SOGGA11 predicts that Nb3MoS8 (space group R3m) has an electronic density of states near the Fermi level (within about 0.4 eV) of 0.644 states/eV per atom. SCAN+rVV10 gives WVMoCr (space group P4mm) an electronic density of states near the Fermi level (within about 0.4 eV) of 0.548 states/eV per atom. DFT (PBEsol) predicts that SnPb (space group P4/mmm) has an electronic density of states near the Fermi level (within about 0.4 eV) of 0.479 states/eV per atom, a G_Hill of 11.42 GPa, a modulus of elasticity (Hill average) of 31.93 GPa, a maximum zone-centre vibrational frequency of the computational cell of 81.83 1/cm, a Poisson's ratio ν_H in the Hill approximation of 0.398 and a longitudinal wave velocity of the polycrystalline aggregate of 2.653 km s⁻¹. DFT-LDA predicts that GeSb3 (space group R-3m) (remark: doubtful) has an electronic density of states near the Fermi level (within about 0.4 eV) of 0.368 states/eV per atom. vdW-DF2 gives ordered ZrSe0.75S1.25 (space group Cm) (in the unit cell of Nb4Se3S5) an electronic density of states near the Fermi level (within about 0.4 eV) of 0.183 states/eV per atom. DFT (PBEsol) gives HfSe (space group P63/mmc) an electronic density of states near the Fermi level (within about 0.4 eV) of 0.301 states/eV per atom. DFT-LDA predicts that ordered CaCuSb0.25As0.75 (space group I4mm) has an electronic density of states near the Fermi level (within about 0.4 eV) of 0.139 states/eV per atom. hybrid DFT (HSE06) predicts that YZn2Al2 (space group Fmmm) has an electronic density of states near the Fermi level (within about 0.4 eV) of 0.224 states/eV per atom and a maximum zone-centre vibrational frequency of the computational cell of 319.1 1/cm. GAM predicts that Mg3Ni5PdSb3 (space group Imm2) has an electronic density of states near the Fermi level (within about 0.4 eV) of 0.446 states/eV per atom and a ΔE_mix vs. Fm-3m MgPd2Sb and Fm-3m MgNi2Sb of 18.03 meV/atom. DFT (r2SCAN) predicts that Zr2TiO (space group C2/c) has an electronic density of states near the Fermi level (within about 0.4 eV) of 0.634 states/eV per atom, a maximum zone-centre vibrational frequency of the computational cell of 477.8 1/cm and a ΔE_mix vs. R-3c Zr3O and R-3c Ti3O of 45.94 meV/atom. r2SCAN+SOC gives PdAu2Cu9 (space group P-3m1) an electronic density of states near the Fermi level (within about 0.4 eV) of 0.262 states/eV per atom. WC predicts that BaFeRuO6 (space group P312) (remark: doubtful) has an electronic density of states near the Fermi level (within about 0.4 eV) of 0.453 states/eV per atom and a max. atomic spin moment m_s of 1.872 μB.